Formula  System  Theory  Remark  Vertical level above valence band of 4H-SiC (charge -3 to -4) [eV]  Relaxation energy after the vertical transition (charge -3 to -4) [eV]  Vertical level above valence band of 4H-SiC (charge -4 to -3) [eV]  Relaxation energy after the vertical transition (charge -4 to -3) [eV]  Mass-weighted displacement ΔQ between the charge states (-3/-4) [amu^½ Å]
vacancy on the Si site near the Al₂O₃-on-4H-SiC(0001) interface  interface 1: Al₂O₃ on the (0001) Si-polar face of 4H-SiC, site 3.3 Å into the 4H-SiC, 4 C neighbours  HSE06 hybrid DFT  one site in one model; one charge is only metastable; this method missed its lab check  3.69  0.42  2.85  0.42  1.0